DFT results

cubic Ti6PdBi in Pm-3, Sb_Bi defect, 1-in-4 replacement by hybrid DFT (HSE06) -> substitution energy E_sub -1.16 eV
orthorhombic Cu4In3Sn in Pmm2, Pb_In defect (site 2 of 3), 1-in-12 replacement by hybrid DFT (HSE06) (remark: doubtful: it includes the strain energy of another functional's geometry) -> substitution energy E_sub 0.25 eV
orthorhombic Pd7InGe2 in Fmmm, Si_Ge defect, 1-in-6 replacement by PET-MAD-S 1.6 (machine-learned potential) -> substitution energy E_sub -0.58 eV
tetragonal Cd2Zn2SeTe3 in P-4m2, Cl_Te defect (next to 2 Cd and 2 Zn), 1-in-12 replacement by hybrid DFT (HSE06) -> substitution energy E_sub 0.83 eV
trigonal Zr6PtSb2 in P31m, Ga_Sb defect, 1-in-12 replacement by PET-OMat-S (machine-learned potential) -> substitution energy E_sub 0.64 eV
orthorhombic Sc3Te4 in Pbam, I_Te defect (4-fold site), 1-in-16 replacement by r2SCAN+SOC (remark: doubtful: it includes the strain energy of another functional's geometry) -> substitution energy E_sub 0.29 eV
Nb2Ni in I4/mcm, Zr substituting for Nb, 1 in 16 by r2SCAN+rVV10 -> substitution energy E_sub -0.08 eV
triclinic MgCd2Hg4Te7 in P1, In_Cd defect (site 2 of 2), 1-in-4 replacement by hybrid DFT (HSE06) (remark: doubtful: it includes the strain energy of another functional's geometry) -> substitution energy E_sub 0.99 eV
monoclinic Cu2ZnSiSTe3 in Cm, As_Te defect (site 1 of 2), 1-in-12 replacement by PET-OMat-S (machine-learned potential) -> substitution energy E_sub 0.40 eV
chalcopyrite copper gallium diselenide, S_Se defect, 1-in-16 replacement by MACE-MPA-0 (machine-learned potential) -> substitution energy E_sub -0.13 eV
InGa3Te3Se in P3m1, As substituting for Se, 1 in 4 by BEEF-vdW (remark: doubtful: it includes the strain energy of another functional's geometry) -> substitution energy E_sub 1.30 eV
tetragonal MgTi2Ir2Co2Al in P-4m2, Cd_Al defect, 1-in-4 replacement by DFT (PBEsol) -> substitution energy E_sub 2.26 eV
HfMoO4 in I41/amd, Bi substituting for Mo, 1 in 4 by DFT (r2SCAN) -> substitution energy E_sub 2.93 eV
cubic MgScRhZn in F-43m, Pt_Rh defect, 1-in-8 replacement by MACE-MPA-0 (machine-learned potential) -> substitution energy E_sub -0.88 eV
β-Nb2C in P-31m, Sn substituting for Nb, 1 in 18 by hybrid DFT (HSE06) (remark: doubtful: it includes the strain energy of another functional's geometry) -> substitution energy E_sub 3.42 eV
tetragonal strontium hafnate in I4/mcm, C_O defect (6-fold site), 1-in-18 replacement by SevenNet-0 (machine-learned potential) -> substitution energy E_sub 7.87 eV
hexagonal U2Ni12P7 in P-6, La_U defect (18-fold site), 1-in-4 replacement by hybrid DFT (HSE06) (remark: doubtful: it includes the strain energy of another functional's geometry) -> substitution energy E_sub -0.05 eV
rhombohedral In4SnSe8 in R3m, P_Se defect (next to 3 In), 1-in-16 replacement by BEEF-vdW (remark: doubtful: it includes the strain energy of another functional's geometry) -> substitution energy E_sub 2.17 eV
BaAg2Zn2 in I4/mmm, Ga substituting for Zn, 1 in 10 by hybrid DFT (HSE06) -> substitution energy E_sub -0.24 eV
La3Rh9B2Sb in P-3m1, Cl substituting for B, 1 in 4 by AM05 (remark: doubtful: it includes the strain energy of another functional's geometry) -> substitution energy E_sub 2.41 eV
rhombohedral Ti2Hf2MoC5 in R-3m, Sc_Hf defect, 1-in-8 replacement by DFT (r2SCAN) -> substitution energy E_sub 0.41 eV
trigonal VPt2S6 in P-3m1, Fe_V defect, 1-in-4 replacement by hybrid DFT (HSE06) (remark: doubtful: it includes the strain energy of another functional's geometry) -> substitution energy E_sub 2.12 eV
monoclinic SrCa3Hf4O12 in Pm, In_Ca defect (site 2 of 3), 1-in-6 replacement by r2SCAN+rVV10 -> substitution energy E_sub 5.35 eV
tetragonal Ca2CoC in I-42d, Sr_Ca defect, 1-in-12 replacement by MACE-MPA-0 (machine-learned potential) -> substitution energy E_sub 0.25 eV
triclinic In2Al4As3Sb3 in P1, Sn_As defect (next to 3 Al and 1 In), 1-in-6 replacement by DFT (r2SCAN) -> substitution energy E_sub 1.68 eV
Hg2Zn2SeTe3 in P-4m2, As substituting for Te (next to 2 Hg and 2 Zn), 1 in 12 by vdW-DF3-opt1 (remark: doubtful: it includes the strain energy of another functional's geometry) -> substitution energy E_sub 0.71 eV
L12 TiIr3, Mn_Ti defect, 1-in-8 replacement by DFT (r2SCAN) (remark: doubtful) -> substitution energy E_sub 2.42 eV
tetragonal MgSnSb2 in I-42d, Cu_Mg defect, 1-in-10 replacement by OFR2 (remark: doubtful: it includes the strain energy of another functional's geometry) -> substitution energy E_sub 1.22 eV
monoclinic ZrTiSe4 in P2/m, In_Ti defect, 1-in-4 replacement by rVV10 -> substitution energy E_sub 2.68 eV
orthorhombic Ca5Ag2Al in Fmmm, Ge_Al defect, 1-in-4 replacement by vdW-DF-cx (remark: doubtful: it includes the strain energy of another functional's geometry) -> substitution energy E_sub -1.05 eV
cubic pyrochlore calcium pyroniobate, Te_Ca defect, 1-in-8 replacement by hybrid DFT (HSE06) -> substitution energy E_sub 7.26 eV
MgBi2Te4, Sn substituting for Bi in a sheet, 1 in 8 by MACE-MPA-0 (machine-learned potential) -> substitution energy E_sub 0.04 eV